How well do first-principles methods describe PaOS (P4/nmm)?

Density: lab: 9.44 g/cm³ (X-ray) | calculated: DFT-PBE 9.41 g/cm³; DFT-r2SCAN 9.35 g/cm³